1. RbNa2BO3 in Pmmn: r2SCAN meta-GGA density 2.39 g/cm³, energy above competing phases 197 meV/atom, cohesive energy 4.46 eV/atom
2. ZnCo₃S₄ in #121: r2SCAN meta-GGA density 4.18 g/cm³, energy above competing phases 18 meV/atom, cohesive energy 4.04 eV/atom
3. BF3 in P3121: optB86b-vdW density 2.09 g/cm³, energy above competing phases -519 meV/atom [measured: BF3 (phase not stated): density 1.87 g/cm³ (143 K, solid, relative density)]
4. TaRuOs in #62: DFT (PBE) density 16.93 g/cm³, cohesive energy 7.97 eV/atom, states at Fermi level 0.70 per eV per atom
5. TlSrHfF₇ in #63: r2SCAN meta-GGA density 5.63 g/cm³, energy above competing phases 26 meV/atom, cohesive energy 5.36 eV/atom
6. Tl₃TmTe₆ in #8: r2SCAN+rVV10 density 7.65 g/cm³, energy above competing phases 52 meV/atom
7. Rb4Au2Te in I4/mmm: r2SCAN meta-GGA density 4.86 g/cm³, cohesive energy 2.40 eV/atom
8. AlB2O4F in Cm: r2SCAN meta-GGA density 3.20 g/cm³, energy above competing phases 108 meV/atom, cohesive energy 6.37 eV/atom
9. Lu₂O₂Te in #139: r2SCAN+rVV10 density 9.50 g/cm³, cohesive energy 6.68 eV/atom
10. Rb2Fe5O9 in P-3m1: r2SCAN+U density 4.53 g/cm³, energy above competing phases 23 meV/atom, states at Fermi level 0.21 per eV per atom
11. Cs₂Al₂U₃O₁₃ in #166: r2SCAN+U density 5.94 g/cm³
12. Cs₂ThI₆ in #225: DFT (PBE) density 4.43 g/cm³, energy above competing phases -64 meV/atom, cohesive energy 3.18 eV/atom
13. Ag3VSe4 in P-43m: r2SCAN+rVV10 density 5.09 g/cm³, energy above competing phases 66 meV/atom, cohesive energy 3.49 eV/atom
14. LiAgIn₂Se₄ in #82: r2SCAN meta-GGA density 5.04 g/cm³, energy above competing phases 0 meV/atom, cohesive energy 3.21 eV/atom
15. CuCl₂ in #122: r2SCAN+rVV10 density 3.25 g/cm³, energy above competing phases 103 meV/atom, cohesive energy 2.95 eV/atom [measured: CuCl2 (C2/m): density 3.386 g/cm³, cohesive energy 192.4 kcal/mol, or 2.781 eV per atom (298 K)]
16. Mg3SbAs in R-3: r2SCAN+rVV10 density 3.61 g/cm³, energy above competing phases 64 meV/atom, cohesive energy 2.83 eV/atom
17. Tl₂PbO₂ in #63: r2SCAN+rVV10 density 9.65 g/cm³, energy above competing phases 15 meV/atom, cohesive energy 3.60 eV/atom
18. K2NiF4-type Ba₂ZrO₄: r2SCAN+rVV10 density 6.08 g/cm³, energy above competing phases -8 meV/atom, cohesive energy 6.57 eV/atom
19. ScNiC₂ in #129: r2SCAN meta-GGA density 5.22 g/cm³, cohesive energy 6.35 eV/atom, states at Fermi level 0.416 per eV per atom
20. NaSiB₃ in #166: DFT (PBE) density 2.32 g/cm³, energy above competing phases -51 meV/atom, cohesive energy 4.97 eV/atom
21. ZrMnSi in #189: r2SCAN meta-GGA density 5.92 g/cm³, energy above competing phases 10 meV/atom, cohesive energy 5.29 eV/atom, states at Fermi level 0.40 per eV per atom
22. TaB₄ in #63: r2SCAN meta-GGA density 9.05 g/cm³, energy above competing phases 153 meV/atom, cohesive energy 6.87 eV/atom, states at Fermi level 0.21 per eV per atom
23. BaZn in #63: r2SCAN meta-GGA density 4.46 g/cm³, cohesive energy 1.90 eV/atom, states at Fermi level 1.02 per eV per atom
24. Zr₄InGe₇ in #119: r2SCAN meta-GGA density 7.32 g/cm³, energy above competing phases 21 meV/atom, cohesive energy 4.95 eV/atom, states at Fermi level 0.23 per eV per atom
25. Zr2V3Fe in R-3m: DFT (PBE) density 6.80 g/cm³, energy above competing phases -22 meV/atom, cohesive energy 5.72 eV/atom, states at Fermi level 1.06 per eV per atom
26. RbNa₃O₂ in #129: r2SCAN meta-GGA density 3.27 g/cm³, energy above competing phases 5 meV/atom, cohesive energy 2.89 eV/atom
27. marcasite-type OsP₂: r2SCAN meta-GGA density 9.44 g/cm³, energy above competing phases -129 meV/atom, cohesive energy 5.57 eV/atom [measured: density 9.531 g/cm³ (300 K)]
28. KNi₂GeP in #8: r2SCAN meta-GGA density 4.32 g/cm³, energy above competing phases 30 meV/atom, cohesive energy 3.90 eV/atom, states at Fermi level 0.36 per eV per atom
29. WNiIr in #11: r2SCAN meta-GGA density 17.83 g/cm³, cohesive energy 6.78 eV/atom, states at Fermi level 0.77 per eV per atom
30. T-YTaO4 in I41/a: DFT (PBE) density 7.30 g/cm³, energy above competing phases 13 meV/atom, cohesive energy 7.38 eV/atom [measured: YTaO4 (phase not stated): density 7.5 g/cm³ (Nb-activated phosphor)]
31. Ta₂NiSi₂ in #71: r2SCAN meta-GGA density 11.37 g/cm³, energy above competing phases -37 meV/atom, cohesive energy 6.68 eV/atom, states at Fermi level 0.20 per eV per atom
32. KSn₃As₃ in #62: r2SCAN+rVV10 density 5.08 g/cm³, energy above competing phases -30 meV/atom, cohesive energy 3.25 eV/atom